First-principles data

Bi_2 supported on CH3-passivated Si(111), every top-layer Si atom capped by a single CH3, minimum-energy surface-parallel geometry by r2SCAN+rVV10 => shortest Bi-Bi distance within the cluster 2.66 Å, shortest distance to a surface H atom 3.36 Å, net Bader charge on the cluster 0.04 e, net Hirshfeld spin moment on the cluster 0.0 μB, adhesion energy against the free cluster frozen in this shape (positive if bound) 0.27 eV
Bi_3 on Ru(0001) with 1 ML of H in fcc hollows, energetically preferred 3D or upright adsorption geometry by r2SCAN+rVV10 => shortest Bi-Bi distance within the cluster 2.90 Å, shortest distance to a surface H atom 2.31 Å, net Bader charge on the cluster 0.64 e, net Hirshfeld spin moment on the cluster 0.0 μB, adhesion energy against the free cluster frozen in this shape (positive if bound) 2.71 eV
4-atom bismuth cluster on the bare (110) surface of rutile TiO2, minimum-energy surface-parallel geometry by r2SCAN+rVV10 (remark: depends on the slab's thickness) => shortest Bi-Bi distance within the cluster 2.99 Å, shortest distance to a surface O atom 2.18 Å, net Bader charge on the cluster 0.78 e, net Hirshfeld spin moment on the cluster 0.0 μB, adhesion energy against the free cluster frozen in this shape (positive if bound) 2.09 eV
Bi_4 on single-layer WS2, minimum-energy surface-parallel geometry by r2SCAN+rVV10 => shortest Bi-Bi distance within the cluster 2.94 Å, shortest distance to a surface S atom 3.65 Å, net Bader charge on the cluster 0.22 e, net Hirshfeld spin moment on the cluster 0.0 μB, adhesion energy against the free cluster frozen in this shape (positive if bound) 0.79 eV
supported Bi_5 cluster on 1L SnS2 (1T polytype), minimum-energy surface-parallel geometry by r2SCAN+rVV10 => shortest Bi-Bi distance within the cluster 2.84 Å, shortest distance to a surface S atom 3.32 Å, net Bader charge on the cluster 0.50 e, net Hirshfeld spin moment on the cluster 0.8 μB, adhesion energy against the free cluster frozen in this shape (positive if bound) 1.03 eV